r²SCAN gives the (001) surface of Au5Zn2Al2 [C2/m] (20.7 Å film) a theoretical band gap of 0.00 eV.
revTPSS gives MgZn3Ge2Si2O12 [P1] a theoretical band gap of 3.05 eV.